First-principles data

intermediate formed when ZrF4 undergoes gas-phase ligand exchange with TiCl4 to yield ZrClF3 and TiCl3F, singlet, with both the old and the new bonds | ωB97X-D3(BJ) | d(Zr–F) for the bond broken by the reaction: 2.08 angstrom | Mayer bond order of the reaction's scissile Zr–F bond: 0.42 | d(Ti–Cl) for the bond broken by the reaction: 2.26 angstrom | Mayer bond order of the reaction's scissile Ti–Cl bond: 0.95 | Zr–Cl distance (bond formed in the reaction): 2.81 angstrom | Mayer bond order of the new Zr–Cl bond made by the reaction: 0.26